DFT results

At the RPBE ΔSCF on r2SCAN+rVV10 geometries level, a C atom (in C5H5; bonded to H and 2 C, and to Ti of the surface; one of 5 alike) of reacted HfCp(NMe2)3 (split into C6H18HfN3 (on Si and Ti) and C5H5 (on Ti)) on bare TiSi2 (001) substrate (C54 phase) (coverage 0.64 per nm²) (remark: its lab check passed, but had no case like this; the thin slab distorts; the surface is metastable, as it has a lower form; other products may be lower) shows a core-level C 1s binding energy (from the Fermi level, calibrated to one measured line) of 284.44 eV.